First-principles data

formula, case, functional, remark, result
"sphalerite-type ZnO with Li and B occupying 25% and 25% of the cation sublattice, respectively", "relaxed lattice parameters and positions (zero stress), one Zn24Li12B12O48 SQS, no configurational averaging", LDA, the same calculation in HSE06 missed its lab check, calculated band gap (counting any defect levels) 1.66 eV
zinc blende Al0.67Sc0.33N with P on 4.17% of the anion sites, "stress-free, one quasi-random Al32Sc16P2N46 cell", HSE06 on r²SCAN+rVV10 geometries, this method missed its lab check, calculated band gap (counting any defect levels) 3.16 eV
"Y-doped layered hexagonal AlN (33.3% of cation sites, layers held flat)", "epitaxially strained to the (0001) plane of the wurtzite phase at +3% biaxial strain, single Al32Y16N48 SQS", LDA, the same calculation in HSE06 missed its lab check, calculated band gap (counting any defect levels) 1.28 eV
SnS2 monolayer on a polar CuBiP2S6 monolayer, "√3×√3 supercell stacked on 1×1 with a 30° rotation, lattice mismatch taken up by the polar layer, whose dipole points away from the SnS2 on its side without Cu", optB86b-vdW, not checked against measurements, calculated band gap 1.07 eV